Computed values

1. rhombohedral Y$_{6}$RhO$_{12}$ in R$\bar{3}$: r²SCAN density of states effective mass for electrons 13 m_0, effective DOS N$_{c}$ (T = 300 K) 1.2e+21 cm⁻³, gap to the next-higher conduction band in the same spin channel 0.00 eV, hole effective mass m$_{p}$* 8.2 m_0, hole DOS effective mass 16 m_0, 300 K effective density of valence-band states N$_{V}$ 1.6e+21 cm⁻³
2. monoclinic Ru$_{2}$As$_{3}$ in C2/m: r²SCAN R(450 nm) 45 %, R(550 nm) 47 %, R(633 nm) 49 %, R(650 nm) 49 %
3. Y2BiGaS6 in P21/m: r²SCAN shifted to the HSE06 gap with spin–orbit coupling calculated absorption onset relative to the band gap 0.00 eV, direct absorption edge (α = 10 μm⁻¹) 3.12 eV, direct-transition absorption coefficient α(589 nm) 0.00 per μm, ideal solar conversion efficiency of a 0.5 micron thick PV cell without phonon-assisted absorption 14.8 %
4. tetragonal BaGa$_{3}$Al in I4mm: r²SCAN enthalpy of formation -0.46 eV/atom
5. tetragonal NdCuOSe in P4/nmm: r²SCAN EFG V$_{zz}$ (Cu) -0.176 ×10²¹ V/m², quadrupole asymmetry parameter for copper 0.00, unsigned quadrupole coupling constant (QCC) of Cu 0.934 MHz, highest zero-field quadrupole resonance frequency of the Cu nuclei 0.467 MHz, EFG V$_{zz}$ (O) 0.88 ×10²¹ V/m², quadrupole asymmetry parameter for oxygen 0.00
6. Mg4Ag2Zn in R-3m: r²SCAN Ag 4d partial density of states at the Fermi level per eV per Ag atom 0.020, Zn 3d partial density of states at the Fermi level per eV per Zn atom 0.004
7. CaMgZn10 in Pmmm: r²SCAN plasma frequency ω$_{p}$ 5.81 eV, √⟨v_F²⟩ 8.88 ×10⁵ m/s, product of resistivity and mean free path 14.0 ×10⁻¹⁶ Ω m², lowest Drude plasma frequency 5.27 eV, largest intraband plasma frequency 6.59 eV, ρλ along the most favorable axis 12.1 ×10⁻¹⁶ Ω m²
8. tetragonal La$_{3}$YIn$_{12}$ in P4/mmm: r²SCAN σ$_{abs}$/V for a small spherical nanoparticle in water at λ = 400–700 nm 16 μm²/μm³, σ$_{abs}$/V for a small spherical nanoparticle in water at λ = 700–1350 nm 3.4 μm²/μm³
9. ScMg4Pt5 in P4/mmm: r²SCAN calculated E$_{g}$^SOC 0.00 eV
10. triclinic C$_{11}$H$_{9}$ClN$_{2}$O$_{4}$ in P$\bar{1}$: r²SCAN+rVV10 shifted to the HSE06 gap static index of refraction (electronic only) 2.01, ε$_{∞}$ 4.04, refractive index n (λ = 589 nm) 2.39, Δn (long-wavelength limit) 0.813, optical birefringence at 589 nm 1.543, direct absorption edge (α = 1 μm⁻¹) 2.21 eV
11. orthorhombic Pt$_{4}$Au in Immm: r²SCAN Pt 5d partial density of states at the Fermi level per eV per Pt atom 1.69, Au 5d partial density of states at the Fermi level per eV per Au atom 0.35
12. Na3In2CrO6 in C2/m: r²SCAN+U shifted to the HSE06 gap direct absorption edge (α = 1 μm⁻¹) 4.63 eV, calculated absorption onset relative to the band gap 0.86 eV, direct absorption edge (α = 10 μm⁻¹) 5.13 eV, direct-transition absorption coefficient α(589 nm) 0.00 per μm, ideal solar conversion efficiency of a 0.5 micron thick PV cell without phonon-assisted absorption 0.0 %